Computed values

## Th3P4-type La3Te4
DFT-HSE06 results
computed electronic band gap: 0.00 eV

## InPd2Ta (P4/mmm)
DFT-r2SCAN results
computed electronic band gap: 0.00 eV

## Sr5Mn4O10(CO3) (Pm)
DFT-HSE06 results
computed electronic band gap: 3.32 eV

## cobalt orthotellurate (Co3TeO6) (C2/c)
DFT-HSE06 results
computed electronic band gap: 2.78 eV

## HfTiO4 (P1)
GW (G0W0@r2SCAN) results
computed electronic band gap: 4.89 eV
experiment: HfTiO4 (orthorhombic, Pbcn): optical gap 3.42 eV (film, annealed, indirect allowed transition, XPS Hf:Ti 0.38:0.62, optical absorption)

## C12H9N3O2S (P-1)
DFT-HSE06 results
computed electronic band gap: 3.85 eV

## O3ReYb (Pnma)
DFT-HSE06 results
computed electronic band gap: 1.18 eV

## C24H24O2S6 (P-1)
DFT-HSE06 results
computed electronic band gap: 0.82 eV